Computed values

| Formula | Symmetry | System | Method | Remark | Result |
|---|---|---|---|---|---|
| anatase TiO$_2$:La,H (2 La replacing Ti, 2 interstitial H, 8-formula-unit cell) | - | lowest-energy arrangement identified, zero stress, space group P-1, ideal anatase cell setting with a ≤ b | PBEsol on r²SCAN+rVV10 geometries | not checked against measurements; the anatase cell is partly reconstructed | mean Born effective charge of O along a -2.83 e; mean Born effective charge of O along b -2.62 e; mean Born effective charge of O along c -2.38 e; mean Born effective charge of H along a 0.55 e; mean Born effective charge of H along b 0.45 e; mean Born effective charge of H along c 0.31 e |
| gaseous CaBr2 | - | name: calcium dibromide | binary-encounter-Bethe (BEB) theory on Hartree-Fock orbitals with an ωB97M-V threshold | not checked against measurements | electron-impact ionization rate coefficient (Maxwellian electrons, kT = 2 eV) 6e-16 m³/s; electron-impact ionization rate coefficient (Maxwellian electrons, kT = 3 eV) 4.5e-15 m³/s; electron-impact ionization rate coefficient (Maxwellian electrons, kT = 5 eV) 2.6e-14 m³/s; electron-impact ionization rate coefficient (Maxwellian electrons, kT = 10 eV) 1.1e-13 m³/s |
| one Nb atom on free-standing monolayer h-BN with a six-atom hole (one ring) whose 6 rim atoms each carry one H | - | - | rev-vdW-DF2 on r²SCAN+rVV10 geometries | the same calculation in r2SCAN+rVV10 missed its lab check | binding energy (at its deepest site, against the free atom, positive if bound) 1.62 eV; energy relative to the free atom (at the transition state for passing through) -1.13 eV; energy relative to an adatom on the pristine sheet (at its deepest site) -0.59 eV; energy relative to an adatom on the pristine sheet (at the transition state for passing through) -0.10 eV |
| rhombohedral YOF | R-3m | S on O's site | HSE06 | a charge may not be stable; the carriers may be the host's own | zero phonon line (hole capture at charge -1) 6.05 eV; relaxation energy (hole capture at charge -1) 1.08 eV; mean phonon energy (hole capture at charge -1) 59 meV; lower bound on the Huang Rhys factor (hole capture at charge -1) 18.3; classical barrier to nonradiative capture (hole capture at charge -1) 5.75 eV; emission peak if radiative (hole capture at charge -1) 4.98 eV |
| SiCl2OC(CH3)(CHC(CH3)(O)) adsorbed on Ni/Si-terminated NiSi(010) (axes b < a < c) | - | - | rev-vdW-DF2 | - | net Bader charge on the adsorbate -1.68 e; work function change on adsorption (one adsorbate per 1.73 nm²) -0.34 eV; highest harmonic wavenumber of the adsorbate 3037 cm-1 |
| glassy Ga$_2$O$_3$ | - | O atom (neighbours Ga at 1.91 Å (which has 5 O), Ga at 1.94 Å (5 O), Ga at 1.96 Å (5 O)), pristine structure from quench run 4, 1 eV line broadening, absolute energy scale set by the measured peak of ZnO | r²SCAN with a full core hole | not checked against measurements; a learned potential made the glass | peak cross-section of the O K-edge absorption (1st of 3 peaks) 1.36 Mb; peak cross-section of the O K-edge absorption (2nd of 3 peaks) 0.86 Mb; peak cross-section of the O K-edge absorption (3rd of 3 peaks) 0.65 Mb |
| the Pd adatom on Pd/Si-terminated Fe2P-type Pd2Si(10-10) | - | ideal cut, lowest-energy termination | r2SCAN | not checked against measurements; a lower path may exist; the crystal distorts easily, so it may depend on the cell | magnitude of the saddle's imaginary frequency (across [001]) 1.9 THz |
| a Si vacancy near the interface of HfO2 on Si(001) | - | 8.5 Å into the Si from interface 1, the upper (001) face of Si against HfO2, at a site bonded to 4 Si | HSE06 | one site in one model | net spin moment (charge state +1) 1 μB; shortest distance across the vacancy, Si-Si (charge state +1) 3.05 Å; largest Hirshfeld spin of one atom, on Si (charge state +1) 0.47 μB |
| (101) surface of α-cristobalite SiO$_2$ with a single-silanol density of 4.9 nm⁻² | - | C atom (in a molecule with no bond to the surface; bonded to 2 H, O and C) of intact adsorbed EtOH, θ = 0.61 nm⁻² | HSE06 ΔSCF on r²SCAN+rVV10 geometries | not checked against measurements | core-level C 1s binding-energy shift (relative to C bonded to 2 H, O and C in gaseous EtOH) 0.26 eV |
| gaseous Al(nPr) | - | name: propylaluminium | ωB97M-V//ωB97X-D3(BJ) | not checked against measurements | adiabatic ionization energy 7.29 eV |
| [Mn(NH$_3$)$_2$(H$_2$O)$_4$]3+ in water | - | oct., mult. = 5 | ωB97M-V/SMD//B3LYP-D4 with no outer waters | - | Wiberg bond order from Mn to ammonia 0.45; lowest Wiberg bond order from Mn to water 0.17; highest Wiberg bond order from Mn to water 0.30 |
| GaN with SiO$_2$ films on its polar faces | - | N atom (bonded to 4 Ga at 1.94 to 2.05 Å; 2.0 Å from the defect's centre; 1.2 Å into the GaN from the interface at the Ga face (0001) of GaN) at a Ga dangling bond (backed by three N) (charge 0; spin moment 1 μB; 0.6 Å into the GaN from the interface at the Ga face (0001) of GaN) in a stack | PBEsol ΔSCF on HSE06 geometries | atoms' shifts narrowly missed their lab check; one small model of the interface | initial-state part of the N 1s shift (relative to the same atom without the defect) 0.12 eV; final-state (screening) part of the N 1s shift (relative to the same atom without the defect) -0.16 eV |